Calculated properties

trigonal Al₂CoCuNi (No. 156); HISS; bulk modulus B0: 149 GPa
cubic MoTiZr₂ (No. 225); PBEsol; elastic stiffness c44: 19.62 GPa; VRH Poisson's ratio: 0.424; isotropic aggregate VP: 4.662 km s⁻¹; polycrystalline transverse sound velocity: 1.697 km s⁻¹; Debye temperature from elastic constants: 216.7 K
In4As3Bi (Amm2); r2SCAN; bulk modulus B0: 50 GPa
rhombohedral ClSe₃Tl (No. 160); PBEsol (remark: without LO-TO splitting); highest Γ-point phonon frequency: 296 cm^-1